First-principles data

At the r2SCAN level, an O atom (bonded to 4 In; 3.17 Å from the defect) at interstitial H (charge +1; as a hydroxyl; nearest metals In at 2.7 Å, In at 2.8 Å, Zn at 2.9 Å, In at 3.2 Å and In at 3.6 Å) in amorphous InGaZnO4 of low density (4.75 g/cm³) (remark: not checked against measurements; a learned potential made the glass; includes a lasting rearrangement of the glass; without the cell's charged background, about 0.2 eV higher per unit of positive charge; with the core hole its sign may differ) shows an initial-state O 1s binding energy relative to the average for oxygen in the defect-free film of 0.47 eV and an initial-state oxygen 1s core-electron binding energy minus that of the same atom without the defect of 0.36 eV.